- ordered CuMnP0.25As0.75 [Amm2], +2% equibiaxial strain in (001), other strain components zero: DFT (PBEsol) (remark: not the ground state; doubtful) shortest As nearest-neighbour distance 2.390 angstrom, d_max from As to its first coordination shell 2.744 angstrom
- BaGa2As2 [P21/c]: DFT (PBEsol) shortest As nearest-neighbour distance 2.514 angstrom, d_max from As to its first coordination shell 2.565 angstrom
- ordered Ga0.25Al0.75Sb0.5As0.5 [Pm]: r2SCAN meta-GGA shortest As nearest-neighbour distance 2.464 angstrom, d_max from As to its first coordination shell 2.507 angstrom
- AsNb6P5 [Cm]: DFT (PBE) shortest As nearest-neighbour distance 2.604 angstrom, d_max from As to its first coordination shell 2.613 angstrom
- As2GeOSi [Cc]: DFT (PBEsol) shortest As nearest-neighbour distance 2.372 angstrom, d_max from As to its first coordination shell 2.466 angstrom
- AsO10PSb2 [C2]: DFT (PBE) shortest As nearest-neighbour distance 1.708 angstrom, d_max from As to its first coordination shell 1.720 angstrom
- AlAs2B [Cm]: DFT (PBEsol) shortest As nearest-neighbour distance 1.965 angstrom, d_max from As to its first coordination shell 2.596 angstrom